DFT results

With DFT-LDA, we obtain for Ti3AlN in Cmcm a shear modulus of 110 GPa and a Young's modulus of 270 GPa.

Calculations on Pb2HgO2I2 in C2/m with r2SCAN+rVV10 yield a volume of 25.7 Å³/atom.

Calculations on MnFeAl in P4/nmm with DFT (r2SCAN) yield a shear modulus of 58 GPa and a Young's modulus of 147 GPa.

With the study of doping limits (r2SCAN+rVV10, against HSE06's band edges), we obtain for AgZn2InTe4 in I-4 a p-type doping limit above the valence-band top of 0.26 eV and a n-type doping limit below the conduction-band bottom of 0.33 eV.

With DFT (r2SCAN), we obtain for Mg3In2S6 in C2 a binding energy of a hydrogen-like acceptor of 48.0 meV, an orbital radius of a hydrogen-like acceptor of 7.4 Å, a binding energy of a hydrogen-like donor of 39.2 meV, an orbital radius of a hydrogen-like donor of 9.1 Å and a static permittivity that screens a point charge of 19.9.

With DFT (r2SCAN), we obtain for the (105) facet of Ni2Pt3 in I4/mmm a work function of 5.12 eV.

Calculations on SrTeS3 in Pna21 with r2SCAN+rVV10 yield a density of 3.88 g/cm³, an energy above competing phases of 25 meV/atom and a cohesive energy of 3.75 eV/atom.

Calculations on Ta4FeGa in P4/mcc (temperature: 1600) with PET-OMat yield a difference between the largest and the smallest expansion along the cell's axes, from 300 K to 1600 K, in dynamics under a universal potential of 4.3 10⁻⁶/K.